Calculated properties

[r²SCAN] SrRhO3 in Cmcm: interband ε2 (3 eV) = 6.0, interband ε2 (5 eV) = 7.8
[r²SCAN] hexagonal V4SnC2As in P-6m2, hexagonal: net spin moment (with spin-orbit coupling) = 1.01 μB per formula unit
[r2SCAN+rVV10] trigonal TmAgTe2 in P-3m1, trigonal: mean Bader basin volume (Ag) = 20.3 Å³, mean Bader basin volume (Tm) = 16.2 Å³, mean Bader basin volume (Te) = 37.0 Å³
[r²SCAN] HfAuAl in P-62m: states at the Fermi level = 0.27 per eV per atom